{"formula": "MgAuIn2", "sg": "Cmcm", "xc": "r2SCAN", "per-atom electron population of the occupied Au(5d) states": 9.6, "normalized first moment of the occupied Au 5d projected density of states about EF [eV]": -5.46, "per-atom electron population of the occupied In(5s) states": 1.2, "normalized first moment of the occupied In 5s projected density of states about EF [eV]": -5.88, "per-atom electron population of the occupied In(5p) states": 2.5, "normalized first moment of the occupied In 5p projected density of states about EF [eV]": -3.47}
{"formula": "PdGeF6", "sg": "P-31c, No. 163", "xc": "r2SCAN", "mean Bader atomic volume of palladium [Å³]": 14.7, "mean Bader atomic volume of germanium [Å³]": 5.4, "mean Bader atomic volume of fluorine [Å³]": 12.8}
{"formula": "VTiF6", "sg": "R-3, No. 148", "xc": "r2SCAN+U", "bulk elastic modulus [GPa]": 15}
{"formula": "ZnTa4B", "sg": "P4/mcc, No. 124", "xc": "r2SCAN", "absolute value of the nuclear quadrupole coupling constant of zinc [MHz]": 3.81, "highest Zn NQR frequency [MHz]": 1.14, "principal component of the electric field gradient at the boron site [×10²¹ V/m²]": 1.17, "quadrupole asymmetry parameter for boron": 0.00, "absolute value of the nuclear quadrupole coupling constant of boron [MHz]": 1.15, "highest B NQR frequency [MHz]": 0.575}
{"formula": "Nb10CaO18", "sg": "Pc, No. 7", "xc": "r2SCAN", "per-atom electron population of the occupied Nb(4d) states": 3.1, "occupied Nb 4d band center relative to the valence band maximum [eV]": -3.89, "per-atom electron population of the occupied O(2p) states": 4.9, "occupied O 2p band center relative to the valence band maximum [eV]": -5.12}
{"formula": "ZrTi2Ge", "sg": "Cmcm", "xc": "r2SCAN", "DOS(EF) [per eV per atom]": 0.69}
{"formula": "ordered CdTe0.75Se0.25", "sg": "Pmm2, No. 25", "xc": "r2SCAN+rVV10", "me* along c [m₀]": 0.099, "effective mass of electrons along the crystallographic a axis [m₀]": 0.10, "me* along b [m₀]": 0.10}
{"formula": "C12H9NO4", "sg": "P-1, No. 2", "xc": "r2SCAN+rVV10 shifted to the HSE06 gap", "absorption threshold for vertical transitions at α = 1 μm⁻¹ [eV]": 3.90, "calculated absorption onset energy minus bandgap [eV]": 0.05, "absorption threshold for vertical transitions at α = 10 μm⁻¹ [eV]": 4.43, "direct optical absorption coefficient α at λ = 589 nm [per μm]": 0.00, "ideal solar cell efficiency for a 0.5 μm thick absorber with direct absorption only [%]": 0.1}
{"formula": "Al7Ni5Sc", "sg": "Imm2, No. 44", "xc": "r2SCAN", "Sc-3d N(EF) per eV per Sc atom": 0.64, "Ni-3d N(EF) per eV per Ni atom": 0.40, "Al-3p N(EF) per eV per Al atom": 0.22}
{"formula": "V3CrZn2O8", "sg": "R-3, No. 148", "xc": "r2SCAN+U", "magnetic moment [μB per atom]": 0.21}
{"formula": "In3Tl2I5", "sg": "C2/m, No. 12", "xc": "r2SCAN+rVV10", "calculated Eg^dir (with SOC) [eV]": 1.37}
{"formula": "ScIn2Ga", "sg": "P4/mmm", "xc": "r2SCAN", "per-atom electron population of the occupied Ga(4s) states": 1.2, "normalized first moment of the occupied Ga 4s projected density of states about EF [eV]": -5.98, "per-atom electron population of the occupied Ga(4p) states": 2.1, "normalized first moment of the occupied Ga 4p projected density of states about EF [eV]": -3.31}
{"formula": "PaBeKS4", "sg": "P2_1/m, No. 11", "xc": "HSE06", "calculated energy band gap [eV]": 1.91}
{"formula": "Sr2Cu2O5", "sg": "Ima2", "xc": "r2SCAN", "shear modulus [GPa]": 36.9, "Young modulus [GPa]": 99.2, "Poisson's coefficient ν": 0.34, "density ρ [g cm⁻³]": 5.43, "B [GPa]": 105, "universal anisotropy index A^U": 2.3}
{"formula": "GaLa12Si5", "sg": "Immm, No. 71", "xc": "r2SCAN", "average partial charge on lanthanum by Bader partitioning [e]": 0.85, "average partial charge on gallium by Bader partitioning [e]": -2.01, "average partial charge on silicon by Bader partitioning [e]": -1.64}
{"formula": "Sc6SbSe2S3", "sg": "C2/m, No. 12", "xc": "r2SCAN", "electronic density of states N(EF) with SO coupling [per eV per atom]": 0.44}
{"formula": "SnIn4Ca3", "sg": "Cmcm, No. 63", "xc": "r2SCAN", "absorptive part of the interband relative permittivity at 0.5 eV": 31, "absorptive part of the interband relative permittivity at 0.75 eV": 26, "absorptive part of the interband relative permittivity at 1 eV": 21, "absorptive part of the interband relative permittivity at 1.25 eV": 23, "absorptive part of the interband relative permittivity at 1.5 eV": 29, "absorptive part of the interband relative permittivity at 2 eV": 27}
{"formula": "TbRbP4O12", "sg": "P2_1/c, No. 14", "xc": "HSE06", "remark": "4f levels left out", "calculated smallest direct gap [eV]": 7.57}
{"formula": "L21 GaMnRu2", "xc": "r2SCAN", "shear modulus [GPa]": 132, "Young modulus [GPa]": 331, "Poisson's coefficient ν": 0.25, "density ρ [g cm⁻³]": 10.3, "B [GPa]": 225, "universal anisotropy index A^U": 0.42}
{"formula": "C2H2BClF3N", "sg": "P-1", "xc": "r2SCAN+rVV10 shifted to the HSE06 gap", "n(589 nm, E nearly ⊥ ac)": 1.48, "n at 589 nm along the indicatrix axis 19° from the crystallographic c axis": 1.61, "n (λ = 589 nm, E at 22° to a)": 1.62}
{"formula": "CuZnNiF6", "sg": "P42nm", "xc": "r2SCAN+U", "remark": "elastically unstable", "density ρ [g cm⁻³]": 4.95}
{"formula": "FeSi4P4", "sg": "P1, No. 1", "xc": "r2SCAN", "distance between the nearest silicon and phosphorus atoms [Å]": 2.22, "distance between the nearest iron and silicon atoms [Å]": 2.25}
{"formula": "ZnRu2Sc3", "sg": "P-3m1, No. 164", "xc": "r2SCAN", "absorptive part of the interband relative permittivity at 0.5 eV": 97, "absorptive part of the interband relative permittivity at 0.75 eV": 60, "absorptive part of the interband relative permittivity at 1 eV": 45, "absorptive part of the interband relative permittivity at 1.25 eV": 24, "absorptive part of the interband relative permittivity at 1.5 eV": 17, "absorptive part of the interband relative permittivity at 2 eV": 15}
{"formula": "Al3Pt4La2Ge", "sg": "P-4m2, No. 115", "xc": "r2SCAN", "DOS(EF) [per eV per atom]": 0.53}
{"formula": "Ni2YSrGe4", "sg": "Amm2, No. 38", "xc": "r2SCAN", "formation energy from the elements [eV per atom]": -0.64}
{"formula": "Zn5Cu4Ti", "sg": "P4/mmm, No. 123", "xc": "r2SCAN", "magnetic moment [μB per atom]": 0.00}
{"formula": "Ag4SbTe", "sg": "P4/mmm, No. 123", "xc": "r2SCAN", "Ag-4d N(EF) per eV per Ag atom": 0.052, "Sb-5s N(EF) per eV per Sb atom": 0.033, "Sb-5p N(EF) per eV per Sb atom": 0.62, "Te-5s N(EF) per eV per Te atom": 0.007, "Te-5p N(EF) per eV per Te atom": 0.18}
{"formula": "scheelite-type UGeO4", "xc": "r2SCAN+U", "magnetic moment [μB per atom]": 0.00}
{"formula": "MgSr4", "sg": "I4/mmm, No. 139", "xc": "r2SCAN", "d ln M/d ln V": -0.19, "B [GPa]": 14.4}
{"formula": "RhScY", "sg": "P-62m, No. 189", "xc": "r2SCAN", "principal component of the electric field gradient at the yttrium site [×10²¹ V/m²]": 3.07, "quadrupole asymmetry parameter for yttrium": 0.78, "principal component of the electric field gradient at the scandium site [×10²¹ V/m²]": 1.09, "quadrupole asymmetry parameter for scandium": 0.67, "absolute value of the nuclear quadrupole coupling constant of scandium [MHz]": 5.81, "highest Sc NQR frequency [MHz]": 1.19}
{"formula": "CoNa2Te2F", "sg": "P-3m1, No. 164", "xc": "r2SCAN", "absorptive part of the interband relative permittivity at 3 eV": 4.4, "absorptive part of the interband relative permittivity at 5 eV": 7.1}
{"formula": "SrCo2Fe(PO4)3", "sg": "Imma", "xc": "r2SCAN+U", "average partial charge on strontium by Bader partitioning [e]": 1.72, "average partial charge on cobalt by Bader partitioning [e]": 1.48, "average partial charge on iron by Bader partitioning [e]": 2.04, "average partial charge on phosphorus by Bader partitioning [e]": 3.87, "average partial charge on oxygen by Bader partitioning [e]": -1.53}